Calculated properties

CdHg3Zn6S10 [Pm, No. 6] by hybrid DFT (HSE06) (remark: doubtful: it includes the strain energy of another functional's geometry) => Hg2Zn3S5–Cd2Zn3S5 mixing energy (R3m endmembers as reference) -0.377 meV/atom
CdHgZn3S5 [Pm, No. 6] by SevenNet-l3i5 (machine-learned potential) => Hg2Zn3S5–Cd2Zn3S5 mixing energy (R3m endmembers as reference) 0.845 meV/atom